Crystal  Space group  Case  Theory  Remark  Result
the gas-phase dissociative electron attachment e⁻ + HfI(NMe2)2 → Hf(NMe2)2 + I⁻  -  -  r2SCAN-D4//ωB97X-D3(BJ)  not checked against measurements  thermochemical threshold Eth(0 K) 1.12 eV
isolated B⁰–Pb⁰ atom pair  -  lowest-lying state found, classical elastic scattering, repulsive part of the interaction, vs. relative kinetic energy  scalar-relativistic r2SCAN  not checked against measurements  σm at 100 eV 2.89 Å²; σm at 300 eV 1.66 Å²; σm at 1000 eV 0.801 Å²; σm at 3000 eV 0.360 Å²
thermal atomic layer deposition of MoSi2 from MoF5 followed by SiH4 on the Si-terminated (112) surface of tetragonal MoSi2  -  doses: 10 Pa for 2 s then 100 Pa for 10 s, with 5 s purges  a mean-field microkinetic model on rev-vdW-DF2 (worse than guessing on published processes)  this model missed its lab check; growth from the precursor alone may be false; saturation is unsure, as dense layers rebuild the surface; by-products leave only because the model's crowding weakens their binding; unlimited, CVD-like growth from an endless supply of gas, off the film's composition; the outcome rests on a by-product's vapour pressure, which is very unsure  net growth per cycle (GPC) of Mo at 100 °C 2100 atoms/nm²; net growth per cycle (GPC) of Si at 100 °C 0.00 atoms/nm²
pristine (-111) facet of monoclinic-phase HfO2  -  ordered monolayer of the phosphonic acid C18H39O3P (R-PO(OH)2 → RPO3H* + H*, R = octadecyl, H* on a surface anion), surface density 2.29 molecules per nm², 1 in each cell  r2SCAN+rVV10 on rev-vdW-DF2 geometries  not checked against measurements; protons moved, so the layer isn't quite the equation's product  reaction energy per molecule relative to the uncoated surface and gas-phase molecules (negative = favorable) -5.37 eV
Sc-doped layered hexagonal AlN (41.7% of cation sites, layers held flat)  -  εxx = εyy = +1% referred to the wurtzite phase's (0001) plane, one SQS realization, Al28Sc20N48  r2SCAN+rVV10  -  Bader charge of Al (average) 2.51 e; Bader charge of Sc (average) 1.86 e; Bader charge of N (average) -2.24 e
SiI2CH2CHCH2 on MnP-type RhSi(011), Si-terminated, in the b < a < c axis setting  -  -  optB88-vdW//rev-vdW-DF2  the same calculation in rev-vdW-DF2 missed its lab check; some starts fell apart, so it may be short-lived  ΔE_form (ref. CH4(g), SiH4(g), HI(g), H2(g)) -0.88 eV
perovskite SrTiO3 with 1 La for Sr and 1 Al for Ti in 4 formula units  -  lowest arrangement found, (111) film at 0% biaxial strain, space group P1, pseudocubic axes a ≤ b ≤ c  PBEsol  the same calculation in PBEsol on the r2SCAN+rVV10 structure missed its lab check; for one orientation of the dopants  high-frequency dielectric constant along a 5.63; ε∞ (E ∥ b) 5.73; ε∞ (E ∥ c) 5.70
mitrofanovite Pt3Te4  R-3m, No. 166  r2SCAN lattice parameters and atomic positions  r2SCAN  without dispersion, so weakly bound layers or chains may lie too far apart  G/A (ballistic) across (0001) 0.233 ×10¹⁵ S/m²; G/A (ballistic) across (10-10) 0.406 ×10¹⁵ S/m²; G/A (ballistic) across (11-20) 0.400 ×10¹⁵ S/m²; G/A (ballistic) across (10-11) 0.407 ×10¹⁵ S/m²
HfSi2  Cmcm, No. 63  off-center N on the Si site, Si site, Wyckoff 4c, nearest neighbor Si, dNN = 2.39 Å  r2SCAN + defect scattering theory  not checked against measurements  isotropic average of the dilute-limit defect resistivity per at.% 39.6 μΩ cm per at.%; specific residual resistivity along the a axis (dilute limit) 28.7 μΩ cm per at.%; Δρ0,b/c in the dilute limit 64.0 μΩ cm per at.%; out-of-plane (c-axis) residual resistivity per at.%, dilute limit 26.0 μΩ cm per at.%
V_O in a-Ga-Zn-O (Ga:Zn = 5:1)  -  N = 174 atoms, sample 8  r2SCAN + transition-state theory  a learned potential made the glass; not checked against measurements  log D (base 10, D in cm²/s) at 100 °C with EF pinned at the CBM and trapping in the 0 charge state -26.7; log D (base 10, D in cm²/s) at 200 °C with EF pinned at the CBM and trapping in the 0 charge state -21.4; log D (base 10, D in cm²/s) at 300 °C with EF pinned at the CBM and trapping in the 0 charge state -17.9; log D (base 10, D in cm²/s) at 400 °C with EF pinned at the CBM and trapping in the 0 charge state -15.4
AlH3(N(CH3)3) adsorbed on Mo(110) precovered with 5.3 Br per nm²  -  slab cell with a surface area of 1.12 nm²  rev-vdW-DF2  the layer rearranges into a higher form than its reference, and a lower one may exist; it may split as it lands  adsorbate net charge from Bader charge analysis 0.07 e; change in surface work function after adsorption -1.34 eV; top harmonic vibrational frequency of the adsorbed species 3047 cm⁻¹
ZnO in the P63mc structure containing 8.8×10²⁰ molybdenum impurities per cubic centimeter on 2.08% of the zinc lattice positions  -  neutral dopants arranged periodically, fixed undoped r2SCAN cell, without spin-orbit interaction  LAK on r2SCAN geometries  the same calculation in HSE06 missed its lab check  calculated ΔEg on doping (host-like band edges) -0.013 eV
amorphous In-Ga oxide (In:Ga = 1:2)  -  In atom (bonded to 5 O; to 6 O without the defect; 2.46 Å from the defect) at an O vacancy (charge +2; the missing O was bonded to 2 In and 2 Ga; nearest metals In at 2.1 Å, Ga at 2.4 Å, Ga at 2.5 Å, In at 2.5 Å and Ga at 3.6 Å)  r2SCAN  such values missed their lab check, which had only other elements; a learned potential made the glass; the sign means little, as η is near 1  ¹¹⁵In quadrupolar coupling constant C_Q 242 MHz; quadrupolar asymmetry parameter ηQ 0.94
ZrO2 (polar orthorhombic Pca2₁) doped with La on 6.25% of the cation sublattice and charge-balanced by vacancies on 1.56% of O sites  -  single-domain (111) epitaxial film at -2% in-plane biaxial strain, single Zr30La2O63 SQS, 1 ∥ long axis, 3 ∥ polarization defined relative to the fluorite phase  PBEsol  not checked against measurements  second-order elastic constant C11 364 GPa; second-order elastic constant C22 360 GPa; second-order elastic constant C33 363 GPa; second-order elastic constant C23 131 GPa; second-order elastic constant C13 130 GPa; second-order elastic constant C12 156 GPa
indium gallium oxide (amorphous, 1 In per 1 Ga)  -  Ga atom (bonded to 4 O; 2.65 Å from the defect) at an O vacancy (charge 0; the missing O was bonded to 1 In and 3 Ga; nearest metals In at 1.5 Å, Ga at 1.6 Å, Ga at 2.7 Å, Ga at 2.7 Å and Ga at 3.1 Å)  r2SCAN  such values missed their lab check; a learned potential made the glass; includes a lasting rearrangement of the glass  ⁷¹Ga C_Q -22.1 MHz; quadrupolar asymmetry parameter ηQ 0.81
MgO  Fm-3m, No. 225  interstitial As diffusion, path: the lowest for long-range travel, charge -1  r2SCAN  a rival form or path lies close; it may have changed its form; not checked against measurements  lowest migration barrier over all orientations under -2% biaxial strain in the (001) plane 0.854 eV; lowest migration barrier over all orientations under +2% biaxial strain in the (001) plane 0.709 eV
4-layer WS2 with AbA BcB CbC BaB stacking  -  site order: bottom to top, uppercase = anion  rev-vdW-DF2  not checked against measurements  valence-band maximum (VBM) vs. vacuum above the slab -5.446 eV; CB edge position vs. top vacuum level -4.331 eV
a single W adatom on one layer of pseudomorphic Ti on Ta(110)  -  -  PBEsol  not checked against measurements; the program warned about an electronic state; the added element's arrangement is assumed  Ea for hopping along the fast-diffusion direction 0.573 eV; E_exch, barrier for swapping with a top-layer atom 0.553 eV
an isolated pair of neutral Be and O atoms  -  lowest electronic state found, head-on collision, by centre-of-mass energy  scalar-relativistic Hartree-Fock  not checked against measurements  r_min at 1 eV 1.059 Å; r_min at 3 eV 1.004 Å; r_min at 10 eV 0.892 Å; r_min at 30 eV 0.738 Å; r_min at 100 eV 0.504 Å; r_min at 300 eV 0.3178 Å
clean Ge(100)-p(2×2) with buckled dimers  -  O atom (bonded to H and C) of intact adsorbed HCOOH, adsorbate coverage of 0.78 per nm²  r2SCAN+rVV10  -  O-H bond distance 1.01 Å; O-C bond distance 1.29 Å; z coordinate relative to the highest non-hydrogen atom of the slab without adsorbate 2.0 Å
a-In–Ga–Zn–O with cation ratio In:Ga:Zn = 5:1:3  -  O atom (bonded to 2 In and 1 Zn; to 1 In and 2 Zn without the defect; 3.42 Å from the defect) at interstitial H (charge -1; as a hydroxyl; nearest metals Zn at 2.6 Å, In at 2.6 Å, Zn at 3.0 Å, In at 3.0 Å and In at 3.2 Å)  LAK on r2SCAN geometries  such values missed their lab check; a learned potential made the glass; it may ionize in a larger cell; metals trap two of the electrons, and in HSE06 such forms are almost never as stable as charge +1; includes a lasting rearrangement of the glass  ¹⁷O quadrupolar coupling constant C_Q 3.96 MHz
reaction SiN(CH3)2* → N(CH3)2* + Si* on Si-terminated TiSi(210) (axes b < c < a)  -  -  r2SCAN+rVV10//rev-vdW-DF2  the same calculation in rev-vdW-DF2 missed its lab check  ETS − EIS, with the adsorbed reactant as initial state 0.96 eV
the reaction CH3CH* → CH2CH* + H* on Co(0001)  -  -  harmonic transition-state theory on rev-vdW-DF2  this method missed its lab check on barriers  lg(k_fwd/s⁻¹) at 200 °C 9.4; lg(k_fwd/s⁻¹) at 300 °C 9.9; lg(k_fwd/s⁻¹) at 400 °C 10.3; lg(k_rev/s⁻¹) at 300 °C, site-normalised, unit coverages 8.4
EI fragmentation pathway GeI + e⁻ → Ge⁺ + I + 2e⁻ (gas phase)  -  -  r2SCAN-D4//ωB97X-D3(BJ)  not checked against measurements  thermochemical threshold Eth(0 K) 10.98 eV
reaction Ir(CO)2(NO)(g) + e⁻ → Ir(CO)2(g) + NO⁺(g) + 2e⁻  -  -  B2GP-PLYP-D3(BJ)//ωB97X-D3(BJ)  not checked against measurements  thermochemical threshold Eth(0 K) 11.62 eV
diamond cubic Si  -  Ta at an interstitial site (Ta_i), charge 0, spin 1/2, about C3v symmetry, nucleus: Si with 4 Si at 2.32 to 2.40 Å and 1 Ta at 2.52 Å, 2.52 Å from the atom with the most spin  HSE06  sensitive to the k-mesh; the isotropic part lacks core polarization  eigenvalue of A(²⁹Si) closest to zero 20.4 MHz; ²⁹Si hyperfine parameter A2 (principal values ordered by magnitude) 25.4 MHz; silicon-29 hyperfine interaction along the principal axis of strongest coupling 25.4 MHz
Br-atom loss on electron ionization of gaseous AlBr3 (products: AlBr2⁺ + Br + 2 e⁻)  -  -  r2SCAN-D4//ωB97X-D3(BJ)  not checked against measurements  thermochemical threshold Eth(0 K) 11.81 eV
CaTiO3 with the perovskite structure  -  (001) film clamped to the lattice of LaNiO3, space group P21/m, pseudocubic axes a ≤ b, single domain at 0 K and fixed strain  PBEsol  the same calculation in r2SCAN+rVV10 missed its lab check; a very soft mode makes the permittivity uncertain normal to the film; functionals disagree over twofold along one direction; its symmetry isn't settled; r2SCAN+rVV10 overestimates undoped CaTiO3's permittivity  orientationally averaged static dielectric constant 2220; zero-frequency dielectric constant for E ⊥ film plane 5640; a-axis static dielectric constant 481; total (electronic + ionic) dielectric constant along b 550; static permittivity parallel to the c axis 5620
Ir(111), with a quarter layer of O in fcc hollows (2×2)  -  -  RPBE on r2SCAN+rVV10 geometries  -  vacuum work function 5.47 eV
[Ti(C9H6NO)(OH)3(H2O)] (solvent: water)  -  distorted octahedral, singlet, ligand bound by 1 phenolic O and 1 ring N; ligand, in any protonation state: 8-hydroxyquinolinate  ωB97M-V/SMD//B3LYP-D4 with no outer waters  -  q_IAO(Ti) 1.46 e; intrinsic atomic orbital charge on the 8-hydroxyquinolinate ligand -0.38 e; mean IAO partial charge on the OH ligands -0.40 e; IAO charge on the water ligand 0.13 e; max q_IAO(H) 0.429 e
Cl substituting for Ti at the coincidence interface of C54 TiSi2(001) with Si-terminated 3C-SiC(111)  -  1 solute atom/0.59 nm², supercell matching 3:7 surface cells, rotation θ = 10.7°, ε(SiC) = 1.6%, 1%, with a < b < c  RPBE  the same calculation in r2SCAN missed its lab check; an idealized interface, with no sites tried inside the SiC; the two sides sheared, so it depends on the coverage; includes a transfer of charge that parted faces wouldn't have  change in ideal work of separation per segregant atom, Rice-Wang thermodynamic model, segregant on the SiC fracture surface (negative if embrittling) -3.66 eV
one Sb atom on free-standing pristine monolayer 1H-NbS2  -  at the transition state for passing through  rev-vdW-DF2  -  atom–sheet distance, measured from the sheet's mid-plane 0.00 Å; net Bader charge of Sb 0.66 e; site-projected moment of Sb (Hirshfeld scheme) 0.00 μ_B; M_tot 0 μ_B; shortest Sb-S distance 2.41 Å; shortest Sb-Nb distance 2.54 Å